YAg4Al8 in I4/mmm was studied in DFT-r2SCAN, where its R(450 nm) equals 68 %, its R(550 nm) equals 66 %, its R(633 nm) equals 64 % and its R(650 nm) equals 64 %.

Within DFT-r2SCAN, Fe3Sn2Ge in P6/mmm is found to have a R(450 nm) of 48 %, a R(550 nm) of 53 %, a R(633 nm) of 52 % and a R(650 nm) of 52 %.

Sc6MnGa2 in P-62m was studied in DFT-r2SCAN, where its R(450 nm) equals 43 %, its R(550 nm) equals 42 %, its R(633 nm) equals 45 % and its R(650 nm) equals 47 %.

Pd6ZnBi in P4/mmm was studied in DFT-r2SCAN, where its R(450 nm) equals 65 %, its R(550 nm) equals 66 %, its R(633 nm) equals 66 % and its R(650 nm) equals 66 %.

TaPdP₂ in Pnma was studied in DFT-r2SCAN, where its R(450 nm) equals 46 %, its R(550 nm) equals 49 %, its R(633 nm) equals 53 % and its R(650 nm) equals 54 %.

Within DFT-r2SCAN, Ca2Au3 in Immm is found to have a R(450 nm) of 46 %, a R(550 nm) of 57 %, a R(633 nm) of 64 % and a R(650 nm) of 63 %.

Within DFT-r2SCAN, YAu₆In in Pmm2 is found to have a R(450 nm) of 55 %, a R(550 nm) of 66 %, a R(633 nm) of 69 % and a R(650 nm) of 69 %.

CrFe₄Rh₅ in P4/mmm was studied in DFT-r2SCAN, where its R(450 nm) equals 60 %, its R(550 nm) equals 60 %, its R(633 nm) equals 60 % and its R(650 nm) equals 60 %.

Within DFT-r2SCAN, Y₃Ni₂Cu₄ in C2/m is found to have a R(450 nm) of 58 %, a R(550 nm) of 57 %, a R(633 nm) of 58 % and a R(650 nm) of 58 %.

Within DFT-r2SCAN, MgPd₂Ga₅ in Immm is found to have a R(450 nm) of 65 %, a R(550 nm) of 66 %, a R(633 nm) of 71 % and a R(650 nm) of 71 %.

IrPtZn₂ in P4/mmm was studied in DFT-r2SCAN, where its R(450 nm) equals 53 %, its R(550 nm) equals 56 %, its R(633 nm) equals 59 % and its R(650 nm) equals 59 %.

Ca₂InSi₂ in Cmmm was studied in DFT-r2SCAN, where its R(450 nm) equals 48 %, its R(550 nm) equals 42 %, its R(633 nm) equals 52 % and its R(650 nm) equals 53 %.

Within DFT-r2SCAN, HfZrAs in Pnma is found to have a R(450 nm) of 45 %, a R(550 nm) of 48 %, a R(633 nm) of 51 % and a R(650 nm) of 52 %.

Within DFT-r2SCAN, Ba₅MgAg₄ in P4/mmm is found to have a R(450 nm) of 53 %, a R(550 nm) of 37 %, a R(633 nm) of 27 % and a R(650 nm) of 26 %.

TiPtCuAu in I4̄m2 was studied in DFT-r2SCAN, where its R(450 nm) equals 53 %, its R(550 nm) equals 57 %, its R(633 nm) equals 54 % and its R(650 nm) equals 54 %.

Within DFT-r2SCAN, MgPd4Ga2Al in R-3m is found to have a R(450 nm) of 23 %, a R(550 nm) of 55 %, a R(633 nm) of 83 % and a R(650 nm) of 86 %.

Within DFT-r2SCAN, Ca₂RhGa₂ in C2/m is found to have a R(450 nm) of 51 %, a R(550 nm) of 57 %, a R(633 nm) of 57 % and a R(650 nm) of 57 %.

CaMg4Ge3 in P4/mmm was studied in DFT-r2SCAN, where its R(450 nm) equals 52 %, its R(550 nm) equals 50 %, its R(633 nm) equals 48 % and its R(650 nm) equals 48 %.

Ag2PdCl5 in Cmcm was studied in r2SCAN+rVV10, where its R(450 nm) equals 22 %, its R(550 nm) equals 25 %, its R(633 nm) equals 36 % and its R(650 nm) equals 36 %.

Within DFT-r2SCAN, Ca₂PdH₆ in I4/mmm is found to have a R(450 nm) of 31 %, a R(550 nm) of 62 %, a R(633 nm) of 64 % and a R(650 nm) of 64 %.

CaIrGe in P2₁/c was studied in DFT-r2SCAN, where its R(450 nm) equals 45 %, its R(550 nm) equals 43 %, its R(633 nm) equals 48 % and its R(650 nm) equals 49 %.

La₅CO₄ in Immm was studied in DFT-r2SCAN, where its R(450 nm) equals 17 %, its R(550 nm) equals 28 %, its R(633 nm) equals 46 % and its R(650 nm) equals 49 %.

Li₂CuAl₂ in R3̄m was studied in DFT-r2SCAN, where its R(450 nm) equals 56 %, its R(550 nm) equals 56 %, its R(633 nm) equals 49 % and its R(650 nm) equals 47 %.

Within r2SCAN+U, YNiO₃ in R3̄c is found to have a R(450 nm) of 12 %, a R(550 nm) of 19 %, a R(633 nm) of 18 % and a R(650 nm) of 18 %.

LaPdSn in P-62m was studied in DFT-r2SCAN, where its R(450 nm) equals 48 %, its R(550 nm) equals 51 %, its R(633 nm) equals 55 % and its R(650 nm) equals 55 %.

Within DFT-r2SCAN, TiTaFe₂ in Fm3̄m is found to have a R(450 nm) of 53 %, a R(550 nm) of 52 %, a R(633 nm) of 56 % and a R(650 nm) of 56 %.

Within DFT-r2SCAN, SrRhSn₅ in P4/mmm is found to have a R(450 nm) of 62 %, a R(550 nm) of 62 %, a R(633 nm) of 63 % and a R(650 nm) of 64 %.

In₄Sn₅ in C2/m was studied in DFT-r2SCAN, where its R(450 nm) equals 87 %, its R(550 nm) equals 86 %, its R(633 nm) equals 82 % and its R(650 nm) equals 81 %.

AgAu₆Sn in P6̄m2 was studied in DFT-r2SCAN, where its R(450 nm) equals 57 %, its R(550 nm) equals 74 %, its R(633 nm) equals 77 % and its R(650 nm) equals 77 %.

ordered Sc₂Te₂.₅S₀.₅ in C2/m was studied in r2SCAN+rVV10, where its R(450 nm) equals 30 %, its R(550 nm) equals 41 %, its R(633 nm) equals 42 % and its R(650 nm) equals 42 %.

Rh2Zn6Ga in C2/m was studied in DFT-r2SCAN, where its R(450 nm) equals 49 %, its R(550 nm) equals 51 %, its R(633 nm) equals 51 % and its R(650 nm) equals 52 %.

Within DFT-r2SCAN, NiAs-type TiSe is found to have a R(450 nm) of 34 %, a R(550 nm) of 41 %, a R(633 nm) of 47 % and a R(650 nm) of 48 %.